First-principles data

| formula | space group | system | theory | remark | result |
|---|---|---|---|---|---|
| single gas-phase pair of neutral Ni and Rh atoms | - | lowest state found, E(AB) − E(A) − E(B) | scalar-relativistic PBE0 | not checked against measurements | interaction energy (0.7 Å apart) 557.9 eV; interaction energy (0.8 Å apart) 319.4 eV; interaction energy (0.9 Å apart) 190.6 eV; interaction energy (1 Å apart) 116.1 eV; interaction energy (1.1 Å apart) 70.91 eV; interaction energy (1.2 Å apart) 42.99 eV |
| the reaction Ta(NH2)(Cp)* → Ta(Cp)* + NH2* on N-terminated ε-TaN(10-11) | - | - | rev-vdW-DF2 | this method missed its lab check | activation barrier from the adsorbed reactant 0.56 eV |
| wurtzite GaN | P63mc | Co on Ga's site | r2SCAN | - | unpaired electrons (charge +2) 0.0; unpaired electrons (charge 0) 4; unpaired electrons (charge -1) 3; local moment on the Co atom (charge 0, in its PAW sphere) 2.84 μB; local moment on the Co atom (charge -1, in its PAW sphere) 2.48 μB |
| perovskite cell of 8 CaTiO₃ units with co-substitution of 1 Ti by Y and 1 O by F | - | most stable configuration found, fully relaxed, P1 symmetry, pseudocubic a ≤ b ≤ c, clamped single-domain values at 0 K | r2SCAN+rVV10 with PBEsol's Born charges and ε∞ | this method missed its lab check; the cell is polar, so this may be a frozen ferroelectric's response; r2SCAN+rVV10 overestimates undoped CaTiO3's permittivity | lowest principal static permittivity 65.4; middle principal static permittivity 74.5; highest principal static permittivity 81.7 |
| otherwise H-covered Si(110) | - | band of the antisymmetric C-H stretch of CH3 bonded to Si (2 modes per cell) at the reacting site before the step SiH2CH3* → SiH* + CH4(g) (at two bonded surface atoms (Si-SiH2CH3 and Si-H)), 1.3 nm² cell | PBEsol | not checked against measurements; rough, from few k-points | infrared intensity (per cell, summed over both in-plane directions) 3.0 km/mol |
| gas-phase ion-pair formation e⁻ + GeH2Et → GeHEt⁺ + H⁻ + e⁻ | - | - | CCSD(T)//ωB97X-D3(BJ) | not checked against measurements | thermochemical threshold energy at 0 K 9.94 eV |
| the gas-phase ligand exchange ZrF4 + AlH(CH3)2 → ZrHF3 + Al(CH3)2F | - | - | collision-limit rate theory on ωB97M-V//ωB97X-D3(BJ) | not checked against measurements; no saddle was found, and the real rate may be far lower; the pair may be trapped as a complex | log10 of an upper bound on the rate constant in cm³ molecule⁻¹ s⁻¹ (100 °C, high-pressure limit) -11.9; log10 of an upper bound on the rate constant in cm³ molecule⁻¹ s⁻¹ (200 °C, high-pressure limit) -11.2; log10 of an upper bound on the rate constant in cm³ molecule⁻¹ s⁻¹ (300 °C, high-pressure limit) -10.7; log10 of an upper bound on the rate constant in cm³ molecule⁻¹ s⁻¹ (400 °C, high-pressure limit) -10.4 |
| H absorbed interstitially just under the (100) surface of Cu | - | areal hydrogen concentration 1.7 nm⁻², lowest-energy configuration with the atom 2.15–4.3 Å below the surface | rev-vdW-DF2 | - | largest displacement of a host atom 0.08 Å; strain energy of the host lattice 0.07 eV |
| amorphous InGaZnO₄ generated with a cooling rate of 270 K/ps | - | Ga atom (neighbours O at 1.88, 1.89, 1.93, 1.93 and 2.06 Å; nearest metal Zn at 2.96 Å; 2.49 Å from the defect) at interstitial H (charge +1; as a hydroxyl; nearest metals Ga at 2.3 Å, In at 2.5 Å, Ga at 2.5 Å, Zn at 2.6 Å and Ga at 2.7 Å) | r2SCAN ΔSCF | not checked against measurements; a learned potential made the glass; without the cell's charged background, about 0.2 eV higher per unit of positive charge | core-level Ga 2p binding-energy shift (relative to its element's mean in the defect-free film) 0.02 eV |
| low-cristobalite SiO₂(101) surface with 4.9 F per 100 Å² | - | etch step (*O)2SiF2 + FNO(g) → (*O)SiF3 + *ONO (FNO breaking the Si-O back bond; once the site has reacted with 1 HF), simulation cell of 1.63 nm² | HSE06-D3(BJ)//r2SCAN+rVV10 | not checked against measurements | adsorption energy before reaction (negative if bound) -0.13 eV; reaction energy (from the separated reactants to the product) -0.06 eV; reaction energy (from the separated reactants to the product, at the best site found) -0.20 eV |
| asymmetric coincidence boundary in fcc Rh (Σ27, 35.4°, (1 4̄ 1)∥(1̄1 4̄ 5)) with an C interstitial | - | site at rank 117 of 129 in descending stability according to a machine-learned interatomic potential, solute atoms per area 1.09 nm⁻² | r2SCAN + Landauer transport | this method missed its lab check on pure metals' clean boundaries | specific resistance added to the clean boundary's 0.039 fΩ m²; specific resistance 0.484 fΩ m²; mean electron reflection probability (incident from the (1 -4 1) grain) 53.4 %; mean electron reflection probability (incident from the (-11 -4 5) grain) 53.1 %; Landauer conductance per area 1.100 ×10¹⁵ S/m² |
| I-loss channel forming ZnH⁻ in DEA to gaseous ZnHI | - | - | PBE0-D3(BJ)//ωB97X-D3(BJ) | not checked against measurements | thermochemical threshold energy at 0 K 2.63 eV |